First-principles data

Crystal  Space group  Case  Functional  Remark  Result  lab value
CdZn2Te3  Cmc2_1  -  PBE  -  formation energy -0.45 eV per atom  -
LaYAl2O6  I-42m  -1.5% biaxial strain in the (001) plane  r2SCAN  doubtful  hole mass (harmonic mean over directions) 1.462 m_e  -
BaCaTi2O6  P4/mmm  on the lattice of BaSrTi2O6  LDA  doubtful  hole mass (harmonic mean over directions) 1.158 m_e  -
ordered Sn0.5Ge0.5  F-43m  -  LDA  -  shear modulus (Hill average) 32.83 GPa; Young's modulus (Hill average) 82.17 GPa; elastic constant C11 86.47 GPa; elastic constant C12 39.47 GPa; elastic constant C44 41.07 GPa  -
GaSc2YN4  R-3m  -  LDA  -  calculated band gap 0.40 eV  -
In2Ga2Al3P7  I-4m2  -2% uniaxial strain along [001]  LDA  -  hole mass (harmonic mean over directions) 0.379 m_e  -
ScAlN2  P3m1  +3.6% uniaxial strain along [11-20], other dimensions held  GW (G0W0@PBE)  -  calculated smallest direct gap 4.056 eV  -
Co2Fe4EuGe6  Cmcm  -  PBE+U  -  magnetic moment 0.07 μB per atom  -
ordered Ge0.2Si0.8C  P3m1  -  PET-MAD-S 1.6 (machine-learned potential)  -  volume 10.7 Å³ per atom  -
Y2MgGeO6  P4/mmm  -  PBEsol  -  volume 10.7 Å³ per atom  -
SnCd2F6  Cmmm  -  PBE  -  hole mass (harmonic mean over directions) 3.074 m_e; energy relative to the I4/mmm order -2.010 meV/atom; shear modulus (Hill average) 20.07 GPa; Young's modulus (Hill average) 55.79 GPa; Poisson's ratio (Hill average) 0.390; longitudinal speed of sound in a polycrystal 4.429 km/s  -
ordered In0.5Al0.5Sb  Amm2  -  PBE+D3(BJ)  doubtful: it relaxed to a cell whose proportions differ from the given one's by over 8%  volume 25.4 Å³ per atom  -
TlVO3 (thallium(I) metavanadate)  R3m  -  PET-OMat-S (machine-learned potential)  -  volume 14.0 Å³ per atom  -
Ge2Si  Imm2  -  Tersoff (force field)  -  lowest optical phonon at the zone centre (negative if imaginary) 141.2 cm⁻¹  -
half-Heusler NiScSb  -  -  rev-vdW-DF2  -  volume 18.7 Å³ per atom  -
BaTiO3 (barium metatitanate)  Amm2  uniaxial strain ε = +3% along [010]  PBEsol+U  -  calculated smallest direct gap 3.116 eV  unstrained BaTiO3 (tetragonal, P4mm): smallest direct gap = 3.13 eV (single crystal, 298 K, from k^2 extrapolation, optical absorption edge)
ordered Hg0.5Zn0.5Te  R3m  (11-20) in-plane biaxial strain of -1%  PBEsol  doubtful: the gap is so narrow that the bands may be crossed or inverted  calculated smallest direct gap 0.061 eV  -
NbScSi  Fmmm  -  PBEsol  -  volume 17.2 Å³ per atom  -
InB7N8  Amm2  -  rev-vdW-DF2  -  calculated band gap 0.92 eV  -
B2 AlRu  Pm-3m  -2% uniaxial strain along [111]  PBEsol  without LO-TO splitting  highest zone-center phonon 354 cm⁻¹  -
Ca2Pb  Fm-3m  -  LDA  -  volume 33.9 Å³ per atom  -
NbGaCs4Cl12  R-3m  -  PBEsol  -  calculated band gap 0.72 eV  -
half-Heusler yttrium platinum antimonide  -  (001) in-plane biaxial strain of +2%  PET-OMat-S (machine-learned potential)  -  lowest optical phonon at the zone centre (negative if imaginary) 113.3 cm⁻¹  -
Pd4Se  P-42_1c  (001) in-plane biaxial strain of -0.5%  LDA (VWN)  -  density of states within about 0.2 eV of the Fermi level 0.473 states/eV per atom  -
Al2InSb3  I-4m2  -  LDA  -  calculated band gap 0.53 eV  -
In3PSb2  I-4m2  (001) in-plane biaxial strain of +1.5%  B3LYP  -  calculated smallest direct gap 0.486 eV  -
Cu5NiSn2  Amm2  -  PET-OMat-S (machine-learned potential)  -  shear modulus (Hill average) 41.94 GPa; Young's modulus (Hill average) 112.0 GPa; Poisson's ratio (Hill average) 0.336; longitudinal speed of sound in a polycrystal 4.338 km/s; transverse speed of sound in a polycrystal 2.157 km/s; elastic Debye temperature 298.1 K  -
Sn5S7Se3  P3m1  P3m1 order with 10% unlike pairs  LDA  doubtful: it includes the strain energy of another functional's geometry  energy relative to the P3m1 order with 30% unlike pairs -1.294 meV/atom  -
Ta2Hf3Se8Te2  P3m1  0.5 GPa  r2SCAN+D3(BJ)  -  density of states within about 0.4 eV of the Fermi level 0.344 states/eV per atom  -
TlNaO  P6_3mc  -  r2SCAN  -  hole mass (harmonic mean over directions) 1.675 m_e  -
GaIn2Sb3  P3m1  +3% equibiaxial strain in (0001), other strain components zero  PBEsol  -  mean in-plane stress, positive in tension 2.774 GPa  -
AlTaO4 (aluminum orthotantalate)  P-4m2  -  GW (G0W0@PBE)  -  calculated smallest direct gap 4.721 eV  -